Calculated properties

formula; theory; remark; result
single Ni adatom on monolayer h-BN under 3% of biaxial tension; r2SCAN+rVV10; "this method missed its lab check on barriers; the search for paths was incomplete; a saddle lies slightly off the traced path"; hopping diffusion barrier in the easiest direction 0.375 eV
Ni adatom on monolayer WSe2, biaxial tensile strain ε = 3%, single-adatom limit; HSE06//r2SCAN+rVV10; "the same calculation in r2SCAN+rVV10 missed its lab check on barriers; the adatom is metastable, as it's lower once it enters or rearranges the surface"; hopping diffusion barrier in the easiest direction 0.915 eV
a single Al adatom on bare monoclinic ZrO2(-111); rev-vdW-DF2; the same calculation in r2SCAN+rVV10 missed its lab check on barriers; "hopping diffusion barrier in the easiest direction 0.814 eV; hopping diffusion barrier in the second easiest direction 0.954 eV"
a single Co adatom on Cu(100) with Pb in a quarter of its top layer; RPBE; "not checked against measurements; the adatom is metastable, as it's lower once it enters or rearranges the surface; the added element's arrangement is assumed"; "hopping diffusion barrier in the easiest direction 0.498 eV; barrier for exchange with a surface atom 0.217 eV"
isolated Ti adatom on fully H-terminated diamond(111), one H per top C atom; rev-vdW-DF2; "the same calculation in r2SCAN+rVV10 missed its lab check on barriers; a barrier under about 0.01 eV isn't resolved"; hopping diffusion barrier in the easiest direction 0.005 eV
lone Mg ad-atom directly on GaAs(110), with no layer in between; PBEsol; the same calculation in r2SCAN+rVV10 missed its lab check on barriers; "hopping diffusion barrier in the easiest direction 0.670 eV; hopping diffusion barrier in the second easiest direction 1.119 eV"
isolated Mo adatom on strained Pt(111) (in-plane εxx = εyy = −1.5%); r2SCAN+rVV10; "not checked against measurements; the program warned about an electronic state"; hopping diffusion barrier in the easiest direction 0.202 eV
single rhenium adatom supported on monolayer ZrS2 in the 1T phase; rev-vdW-DF2; the same calculation in r2SCAN+rVV10 missed its lab check on barriers; hopping diffusion barrier in the easiest direction 0.759 eV
isolated Ge adatom on Cl-terminated Si(100)-(2×1) (one Cl per dimer atom); rev-vdW-DF2; "the same calculation in r2SCAN+rVV10 missed its lab check on barriers; the adatom is metastable, as it's lower once it enters or rearranges the surface; it may sink or react before it hops"; hopping diffusion barrier in the easiest direction 1.117 eV
single germanium adatom supported on monolayer PtS2 in the 1T phase; r2SCAN+rVV10; "this method missed its lab check on barriers; the program warned about an electronic state"; hopping diffusion barrier in the easiest direction 0.112 eV
single silver atom on the (110) face of iridium; PBEsol; the same calculation in r2SCAN+rVV10 missed its lab check on barriers; "hopping diffusion barrier in the easiest direction 0.521 eV; hopping diffusion barrier in the second easiest direction 1.007 eV; barrier for exchange with a surface atom 1.460 eV"
a single Ru adatom on bare monoclinic HfO2(-111); HSE06//r2SCAN+rVV10; "the same calculation in r2SCAN+rVV10 missed its lab check on barriers; the adatom is metastable, as it's lower once it enters or rearranges the surface; it may sink or react before it hops"; "hopping diffusion barrier in the easiest direction 1.023 eV; hopping diffusion barrier in the second easiest direction 1.170 eV"
one W adatom on strained Al(111) (εxx = εyy = +1.5%); r2SCAN+rVV10; not checked against measurements; "hopping diffusion barrier in the easiest direction 0.368 eV; barrier for exchange with a surface atom 0.127 eV"
isolated Zn adatom on TiN(111) with O adsorbed at full coverage on the would-be N sites of the next layer; RPBE; "the same calculation in r2SCAN+rVV10 missed its lab check on barriers; the search for paths was incomplete; an idealized termination"; hopping diffusion barrier in the easiest direction 0.001 eV
lone H adatom on W-terminated WC(0001) with nothing else adsorbed; r2SCAN+rVV10; this method missed its lab check on barriers; hopping diffusion barrier in the easiest direction 0.375 eV
single rhodium atom on the (100) face of silver; RPBE; the same calculation in r2SCAN+rVV10 missed its lab check on barriers; "hopping diffusion barrier in the easiest direction 0.892 eV; barrier for exchange with a surface atom 0.403 eV"